Formula	Symmetry	Case	Method	Remark	Result
gaseous Hf(SiH3)Cl3	-	-	ωB97X-D3(BJ)	-	dipole moment 0.53 D
surface-bound P atom on a slab of RhAl(110) with Al and Rh in the top layer	-	P at its most stable site, 1.3 atoms/nm²	r²SCAN+rVV10 on rescaled rev-vdW-DF2 geometries	the same calculation in rev-vdW-DF2 missed its lab check on pure metals	adsorption energy (P taken from gaseous PH3 minus 3/2 H2, negative if exothermic) -0.74 eV
platinum	Fm-3m	freestanding NW (wire axis ∥ [111], D = 0.58 nm), 12 atoms/cell, 300 K, I ∥ wire axis	RPBE on rescaled PBEsol geometries	not checked against measurements; its moments gain little, and may vanish with more k-points	ballistic conductance (Fermi level shifted by -0.2 eV) 3.62 G₀; ballistic conductance (Fermi level shifted by -0.1 eV) 4.50 G₀; ballistic conductance (Fermi level shifted by +0.1 eV) 3.99 G₀; ballistic conductance (Fermi level shifted by +0.2 eV) 4.04 G₀
amorphous In-Ga oxide (In:Ga = 3:1)	-	In atom (bonded to 6 O; 3.93 Å from the defect) at an O vacancy (charge +2; the missing O was bonded to 1 In and 2 Ga; nearest metals Ga at 2.1 Å, In at 2.3 Å, Ga at 2.8 Å, In at 3.4 Å and Ga at 3.4 Å)	LAK on r²SCAN geometries	such values missed their lab check, which had only other elements; a learned potential made the glass; includes a lasting rearrangement of the glass	quadrupole coupling C_Q of ¹¹⁵In -264 MHz
isolated neutral Mn–Tl atom pair	-	lowest state identified, negative values mean the thallium end is negative	scalar-relativistic r²SCAN	-	dipole moment (0.3 Å apart) -3.08 D; dipole moment (0.35 Å apart) 2.79 D; dipole moment (0.4 Å apart) 3.21 D; dipole moment (0.45 Å apart) 2.49 D; dipole moment (0.5 Å apart) 0.82 D; dipole moment (0.6 Å apart) -2.16 D
SiO2 (amorphous, dried, strained and exposed Si, free OH: 1.4/nm²)	-	reacted SiH(NMe2)3 (split into C4H13N2Si (on O) and C2H6N (on Si)), at a coverage of 0.69/nm²	r²SCAN on r²SCAN+rVV10 geometries	one small patch, and a learned potential made the glass; the surface is metastable, as it has a lower form; other products may be lower	shift of the vacuum level by the adsorbate (relative to the adsorbate-free surface) -0.73 eV
CuAl2	I4/mcm	off-center F on Cu's site	r²SCAN + defect scattering theory	not checked against measurements	residual resistivity in the dilute limit (averaged over directions) 8.01 μΩ cm per at.%; residual resistivity in the dilute limit (along a) 8.32 μΩ cm per at.%; residual resistivity in the dilute limit (along c) 7.40 μΩ cm per at.%
SiBr3Cl adsorbed on Si-terminated ZrSi2(021) (axes c < a < b)	-	-	rev-vdW-DF2	-	Cl-Si bond length within the adsorbate 2.04 Å; longest Si-Br bond length within the adsorbate 2.22 Å